Calculated properties

[r²SCAN] amorphous InGaZnO4, 10 O atoms (those within 4 Å of the defect) at interstitial H (charge -1; as H on metal; nearest metals In at 1.8 Å, Zn at 2.0 Å, In at 2.2 Å, In at 2.7 Å and Zn at 2.8 Å) (remark: not checked against measurements; a learned potential made the glass; usually not the lowest form at this charge; without the cell's charged background, about 0.2 eV higher per unit of positive charge): mean O 1s binding energy shift in the initial-state approximation, relative to the same atoms without the defect = -0.24 eV